Calculated properties

Q: What does HSE06 hybrid DFT give for KInSb3P (Pnma, #62)?
A: The computed min. direct gap is 0.16 eV.

Task: estimate the r²SCAN's bands fitted to HSE06's (with spin-orbit coupling) result for ordered Cs0.5Rb0.5CdBr3 (R32, #155) (temperature: 600, bands: hse06, doping: 21).
Answer: bandgap of the input band structure (HSE06 with spin-orbit coupling, negative if the bands overlap) 2.17 eV

Q: What does r²SCAN+rVV10 give for Ga2OSe2 (Cmc21, #36)?
A: The cell volume per atom is 21.5 Å^3/atom.

Task: estimate the r²SCANh result for NdNbO4 (P2/c, #13) (remark: 4f levels left out).
Answer: computed bandgap energy 4.75 eV

Q: What does PBEsol, with the gap widened to HSE06's give for PdO2 (Pnnm, #58)?
A: The electronic dielectric constant with a scissor shift to the HSE06 band gap is 16.2 and the static dielectric constant ε_0 with a scissor correction to the HSE06 gap is 17.4.

Q: What does HSE06 hybrid DFT give for La2LuYTi4O10S4 (Amm2, #38)?
A: The computed energy gap including spin-orbit interaction is 1.81 eV.

Task: estimate the r2SCAN meta-GGA result for Ni5SiTe2 (I4/mmm, #139).
Answer: electrical resistivity of a square nanowire 8 nm wide at room temperature (r2SCAN) 32.1 uOhm cm

Task: estimate the r²SCAN+rVV10 result for K3TaSeS3 (R3m).
Answer: frequency of the lowest Γ-point optical mode 61 1/cm, highest phonon frequency at Γ with the non-analytical term correction 440 1/cm and mean wavenumber of the polar vibrational modes 79 1/cm

Q: What does r2SCAN meta-GGA give for GaGe6Sb (I-42m, #121)?
A: The magnetic moment is 0.00 μ_B/atom.

Task: estimate the HSE06 hybrid DFT result for CsYO2 (R-3m).
Answer: computed min. direct gap 4.20 eV and computed energy gap including spin-orbit interaction 3.99 eV

Task: estimate the Boltzmann equation in r²SCAN+U result for BaCu2O4 (Fmmm, #69) (temperature: 300).
Answer: average lattice thermal conductivity at room temperature from the Boltzmann transport equation with r2SCAN+U 13.49 W/mK, r2SCAN+U phonon thermal conductivity at room temperature in the direction of poorest heat conduction 4.23 W/mK, ratio of the largest to the smallest principal lattice thermal conductivity at room temperature in r2SCAN with a Hubbard U correction 7.2, mean fractional phonon linewidth ⟨Γ/ω⟩ at room temperature from r²SCAN+U 1.5 % and relative contribution of phonon coherences to the lattice thermal conductivity at room temperature (BTE, r2SCAN+U) 2.00 %

Q: What does HSE06 hybrid DFT give for Y4Si3H4Br4F10 (P-1, #2)?
A: The computed bandgap energy is 3.17 eV.

Q: What does HSE06+D3 give for As2Te (R-3)?
A: The magnetic moment is 0.00 μ_B/atom.

Q: What does r2SCAN meta-GGA give for Cu2CdZnTe4 (Pmn21)?
A: The computed bandgap energy is 0.00 eV.

Q: What does r²SCAN, from the optical spectrum give for ScO (Fm-3m)?
A: The Drude plasma energy ħω_p is 7.74 eV.

Task: estimate the DFT (PBEsol) result for Os4AlSi3 (P4/mmm).
Answer: computed bandgap energy 0.00 eV

Q: What does HSE06 hybrid DFT give for BiAs3O6 (P4332)?
A: The computed min. direct gap is 4.68 eV, the computed energy gap including spin-orbit interaction is 4.34 eV, the calculated density is 4.79 g/cc and the energy above the convex hull of competing phases is 17 meV/atom.

Q: What does HSE06 hybrid DFT give for Be4SeO7 (F-43m, #216) (temperature: 300)?
A: The κ_L along the highest-κ_L direction (BTE, HSE06, 300 K) is 61.73 W/mK, the HSE06-BTE average κ_lat at room temperature with no isotope scattering is 63.72 W/mK, the 4-phonon scattering normalised by total scattering for heat-transporting modes at room temperature (phonon Boltzmann equation, HSE06 hybrid DFT) is 3.1 %, the phonon mean free path at 50% cumulative lattice thermal conductivity at room temperature (BTE, HSE06) is 143.2 nm, the a-axis lattice thermal conductivity at room temperature (BTE, HSE06) is 61.73 W/mK and the lattice thermal conductivity along the b axis at room temperature from the Boltzmann transport equation with HSE06 is 61.73 W/mK.

Task: estimate the r²SCAN+rVV10, from the Fermi surface result for NaCl-type GaTe.
Answer: mean intraband plasma frequency 7.77 eV

Q: What does r²SCANh give for Ba3Nb5O14N (Pc, #7)?
A: The formation energy per atom is -3.00 eV atom⁻¹.

Q: What does r²SCAN+rVV10 give for Ba3La2Ge2Te4 (R3m)?
A: The modulus of elasticity in shear is 20 GPa and the Young's modulus (Y) is 52 GPa.

Task: estimate the HSE06 hybrid DFT result for KNa2PO4 (P21/c, #14).
Answer: computed min. direct gap 6.13 eV

Task: estimate the r²SCANh result for InAl4BiSb4 (P3m1, #156).
Answer: computed min. direct gap 0.64 eV, calculated density 4.94 g/cc and energy above the convex hull of competing phases 29 meV/atom

Task: estimate the r2SCAN meta-GGA result for LaPd3O4 (Pm-3n, #223).
Answer: modulus of elasticity in shear 44 GPa and Young's modulus (Y) 121 GPa